Compound	Case	Functional	Remark	Result
aqueous conversion of [Al(C6H4NO2)(H2O)4]²⁺ (octahedral, singlet, ligand bound by 1 carboxyl O and 1 ring N) to [Al(C6H5NO2)(OH)(H2O)4]²⁺ (octahedral, singlet, ligand bound by 1 carboxyl O, protonated at ring N)	balanced by liquid water; ligand, in any protonation state: picolinate	r2SCAN-D4/SMD//B3LYP-D4 with no outer waters	not checked against measurements	change in standard Gibbs free energy at 25 °C 14.0 kJ/mol
bixbyite indium oxide	P_{O} center, charge +1, atom: O with 1 P at 1.70 Å and 2 In at 2.21 to 2.23 Å, 1.7 Å from the defect	r²SCAN	-	net Bader charge on O in the ground state -1.41 e; defect-induced change in the Bader charge on oxygen -0.12 e
zinc-blende-type ZnO alloyed with Mg at a cation fraction of 16.7%	stress-free, one quasi-random Zn40Mg8O48 cell	r2SCAN+rVV10	the same calculation in HSE06 missed its lab check	calculated electronic band gap (counting any defect levels) 1.50 eV
isolated system of one neutral potassium atom and one neutral yttrium atom	lowest electronic state found	scalar-relativistic r2SCAN	-	E_HOMO at R = 2 Å -2.60 eV; E_HOMO at R = 2.2 Å -2.78 eV; E_HOMO at R = 2.4 Å -2.84 eV; E_HOMO at R = 2.6 Å -2.77 eV; E_HOMO at R = 2.8 Å -2.64 eV; E_HOMO at R = 3 Å -2.50 eV
β-Si3N4(10-10) functionalized with NH2 at 4.5/nm² and NH at 4.5/nm²	band of the bend of NH bonded to two Si (mixed with the antisymmetric Si-N stretch of NH bonded to two Si; 6 modes per cell), 1.3 nm² cell	GGA-PBEsol	such values missed their lab check in r2SCAN+rVV10	harmonic band position averaged over modes with intensities as weights 1135 1/cm
single Co atom adsorbed on monolayer 1T-SnS2	-	transition-state theory on HSE06//r2SCAN+rVV10 with r2SCAN+rVV10's prefactor	the same calculation in r2SCAN+rVV10 missed its lab check on barriers; may depend on the cell and k-mesh	rate constant k_hop(25 °C) per path, easiest direction 0.15 s⁻¹; rate constant k_hop(100 °C) per path, easiest direction 92 s⁻¹; rate constant k_hop(250 °C) per path, easiest direction 140000 s⁻¹; rate constant k_hop(400 °C) per path, easiest direction 8.4e+06 s⁻¹
wurtzite AlN in which Si replaces 4.17% of the cations and C replaces 4.17% of the anions	stress-free, one quasi-random Al46Si2C2N46 cell	DFT-LDA	-	piezoelectrically stiffened longitudinal sound velocity along the c axis 10.99 km/s
free-standing ZrO2 slab (parent phase: tetragonal P42/nmc, orientation: (101), cation layers: 5)	indexed on a 3.6 × 3.6 × 5.2 Å cell, at +3% biaxial strain, bare	r2SCAN+rVV10	the same calculation in HSE06 missed its lab check; it may have no barrier to the lower form; only metastable; the k-mesh can miss a band edge	bulk-referenced ionization potential (average of the two surfaces) 7.36 eV
gas-phase reaction SiCl2(PH3) → SiCl2 + PH3	-	a collision-limit estimate on r2SCAN-D4//PBE0-D3(BJ)	not checked against measurements	log10 of the upper-bound first-order rate constant (s⁻¹) in the high-pressure limit at 200 °C 12.2; log10 of the upper-bound first-order rate constant (s⁻¹) in the high-pressure limit at 300 °C 13.0
Ni at the Σ7(321)[-111] symmetric tilt GB in bcc W	substituting for W, 1.06 solute atoms per nm²	PBEsol + Landauer transport	the same calculation in r2SCAN missed its lab check on pure metals' clean boundaries; may not be converged	change in specific resistance relative to the clean grain boundary 0.1 fΩ m²; area-specific resistance 1.21 fΩ m²; mean electron reflection probability 52.4 %; specific Landauer conductance (per unit area) 0.4348 ×10¹⁵ S/m²
the reaction Al(CH3)2Cl* + RhF6* → Al(CH3)2ClF* + RhF5* on Al/Rh-terminated RhAl(110)	-	harmonic transition-state theory on optB88-vdW//rev-vdW-DF2	the same calculation in rev-vdW-DF2 missed its lab check on barriers; no saddle, as the path falls straight to the products; further bonds break past the saddle	log10 of the reverse rate constant in s⁻¹ at 300 °C, per site at unit coverages -23.4
SrTiO3–LaScO3 perovskite superlattice with (111) orientation	1 and 1 cation planes in turn, stress-free, space group Pc, pseudocubic axes a ≤ b ≤ c	r2SCAN+rVV10	not checked against measurements; omits the quantum motion that keeps real SrTiO3 non-polar	average polar displacement of Ti along a 0.013 Å; average polar shift of Ti in the b direction 0.005 Å; average polar displacement of Ti along c 0.005 Å